r²SCAN gives the (101̄) monoclinic osmium digermanide surface (C2/m, no. 12) a WF of 4.7 eV.
r²SCAN+U predicts that pyroxene-type iron metagermanate has a magnetic moment of 0.0 μB/atom.